{"compound": "BeO", "space_group": "Cmc21", "method": "r²SCAN", "theoretical band gap [eV]": 8.4, "experiment": "BeO (P63mc): band gap 10.6 eV"}
{"compound": "LuAlO3", "space_group": "Pnma", "method": "GGA-PBE", "net magnetic moment [μB per atom]": 0.0}
{"compound": "cubic LiMgPdH₆", "space_group": "F4̄3m", "method": "r²SCAN", "formation energy [eV per atom]": -0.1}
{"compound": "triclinic NaMnF₃", "space_group": "P1", "method": "HSE", "theoretical band gap [eV]": 4.3}